When an O atom (bonded to 1 Ga and 2 Zn; 3.41 Å from the defect) at an O vacancy holding two H (charge +2; as one H on metal and a hydroxyl; the missing O was bonded to 3 In; nearest metals In at 2.1 Å, In at 2.5 Å, Zn at 2.8 Å, In at 2.9 Å and Zn at 3.4 Å) in amorphous 4:2:3 indium-gallium-zinc oxide is calculated with DFT-r2SCAN (remark: not checked against measurements; a learned potential made the glass; without the cell's charged background, about 0.2 eV higher per unit of positive charge; with the core hole its sign may differ), the initial-state O 1s binding-energy shift (relative to its element's mean in the defect-free film) is -0.33 eV and the initial-state O 1s binding-energy shift (relative to the same atom without the defect) is -0.05 eV.

When an O atom (bonded to 2 In and 1 Ga; 3.10 Å from the defect) at an O vacancy (charge +2; the missing O was bonded to 1 In, 1 Ga and 2 Zn; nearest metals Zn at 1.6 Å, In at 2.3 Å, Zn at 2.3 Å, Ga at 2.7 Å and In at 3.4 Å) in a-InGaZnO$_{4}$ obtained at a quenching rate of 270 K ps⁻¹ is calculated with DFT-r2SCAN (remark: not checked against measurements; a learned potential made the glass; without the cell's charged background, about 0.2 eV higher per unit of positive charge; with the core hole its sign may differ), the initial-state O 1s binding-energy shift (relative to its element's mean in the defect-free film) is -0.28 eV and the initial-state O 1s binding-energy shift (relative to the same atom without the defect) is -0.25 eV.

When an O atom (bonded to 3 In and 1 Ga; 2.82 Å from the defect) at an O vacancy holding two H (charge 0; as two H on metals; the missing O was bonded to 3 In and 1 Ga; nearest metals Ga at 1.9 Å, In at 2.2 Å, In at 2.3 Å, In at 2.5 Å and In at 3.4 Å) in amorphous In-Ga oxide (In:Ga = 2:1) is calculated with DFT-r2SCAN (remark: not checked against measurements; a learned potential made the glass; with the core hole its sign may differ), the initial-state O 1s binding-energy shift (relative to its element's mean in the defect-free film) is 0.31 eV and the initial-state O 1s binding-energy shift (relative to the same atom without the defect) is -0.03 eV.

We ran DFT-r2SCAN on an O atom (bonded to 4 In; 2.46 Å from the defect) at interstitial H (charge -1; as a hydroxyl; nearest metals Zn at 2.3 Å, In at 2.6 Å, In at 2.7 Å, In at 3.0 Å and In at 3.0 Å) in amorphous In-Ga-Zn oxide (In:Ga:Zn = 2:1:1) (remark: not checked against measurements; a learned potential made the glass; it may ionize in a larger cell; metals trap two of the electrons, and in HSE06 such forms are almost never as stable as charge +1; without the cell's charged background, about 0.2 eV higher per unit of positive charge; with the core hole its sign may differ) and found that its initial-state O 1s binding-energy shift (relative to its element's mean in the defect-free film) is -0.34 eV and its initial-state O 1s binding-energy shift (relative to the same atom without the defect) is -0.21 eV.

When an O atom (bonded to 2 In and 2 Zn; 3.38 Å from the defect) at interstitial H (charge +1; as a hydroxyl; nearest metals Ga at 2.4 Å, Zn at 2.5 Å, Zn at 2.6 Å, Zn at 3.1 Å and Ga at 3.2 Å) in amorphous In-Ga-Zn oxide (In:Ga:Zn = 5:1:3) is calculated with DFT-r2SCAN (remark: not checked against measurements; a learned potential made the glass; includes a lasting rearrangement of the glass; without the cell's charged background, about 0.2 eV higher per unit of positive charge; with the core hole its sign may differ), the initial-state O 1s binding-energy shift (relative to its element's mean in the defect-free film) is 0.28 eV and the initial-state O 1s binding-energy shift (relative to the same atom without the defect) is 0.01 eV.

When an O atom (neighbours In at 2.05 Å (which has 6 O), In at 2.10 Å (5 O), In at 2.19 Å (6 O), In at 2.28 Å (5 O)) in amorphous 1:2:1 indium-gallium-zinc oxide (melt-quench model no. 3, without defects) is calculated with DFT-r2SCAN (remark: not checked against measurements; a learned potential made the glass), the initial-state O 1s binding-energy shift (relative to its element's mean in the defect-free film) is -0.03 eV.

We ran DFT-r2SCAN on an O atom (bonded to 2 In, 1 Ga and 1 Zn; 3.00 Å from the defect) at an O vacancy holding two H (charge +2; as one H on metal and a hydroxyl; the missing O was bonded to 3 In and 1 Ga; nearest metals Ga at 1.8 Å, In at 2.3 Å, In at 2.5 Å, In at 2.5 Å and Ga at 3.6 Å) in amorphous In-Ga-Zn oxide (In:Ga:Zn = 2:1:2) (remark: not checked against measurements; a learned potential made the glass; without the cell's charged background, about 0.2 eV higher per unit of positive charge; with the core hole its sign may differ) and found that its initial-state O 1s binding-energy shift (relative to its element's mean in the defect-free film) is 0.47 eV and its initial-state O 1s binding-energy shift (relative to the same atom without the defect) is 0.09 eV.

We ran DFT-r2SCAN on an O atom (bonded to 4 In; 2.75 Å from the defect) at an O vacancy holding one H (charge -1; as H on metal; the missing O was bonded to 3 In and 1 Zn; nearest metals In at 1.7 Å, In at 2.1 Å, In at 2.5 Å, In at 2.7 Å and Zn at 3.7 Å) in amorphous 3:1:2 indium-gallium-zinc oxide (remark: not checked against measurements; a learned potential made the glass; it may ionize in a larger cell; metals trap two of the electrons, and in HSE06 such forms are almost never as stable as charge +1; without the cell's charged background, about 0.2 eV higher per unit of positive charge; with the core hole its sign may differ) and found that its initial-state O 1s binding-energy shift (relative to its element's mean in the defect-free film) is -0.26 eV and its initial-state O 1s binding-energy shift (relative to the same atom without the defect) is -0.01 eV.

We ran DFT-r2SCAN on an O atom (neighbours Ga at 1.91 Å (which has 4 O), Ga at 1.95 Å (4 O), Zn at 2.01 Å (4 O), In at 2.29 Å (5 O); 2.62 Å from the defect) at an O vacancy (charge 0; the missing O was bonded to 2 In, 1 Ga and 1 Zn; nearest metals In at 1.4 Å, Ga at 1.6 Å, In at 2.5 Å, Zn at 2.6 Å and Ga at 3.7 Å) in amorphous 1:3:2 indium-gallium-zinc oxide (remark: not checked against measurements; a learned potential made the glass; with the core hole its sign may differ) and found that its initial-state O 1s binding-energy shift (relative to its element's mean in the defect-free film) is 0.97 eV and its initial-state O 1s binding-energy shift (relative to the same atom without the defect) is 0.33 eV.

We ran DFT-r2SCAN on an O atom (bonded to 1 In and 2 Zn; 3.84 Å from the defect) at interstitial H (charge -1; as a hydroxyl; nearest metals Zn at 2.5 Å, Zn at 2.6 Å, Zn at 2.7 Å, In at 2.8 Å and Zn at 3.0 Å) in amorphous In-Zn-O with In:Zn = 1:1 (remark: not checked against measurements; a learned potential made the glass; it may ionize in a larger cell; metals trap two of the electrons, and in HSE06 such forms are almost never as stable as charge +1; includes a lasting rearrangement of the glass; without the cell's charged background, about 0.2 eV higher per unit of positive charge; with the core hole its sign may differ) and found that its initial-state O 1s binding-energy shift (relative to its element's mean in the defect-free film) is -0.67 eV and its initial-state O 1s binding-energy shift (relative to the same atom without the defect) is -0.14 eV.